crystal & symmetry & theory & computed band-gap energy [eV] \\
\hline
CSi$_2$Sn & Fmm2, #42 & sX-LDA & 0.00 \\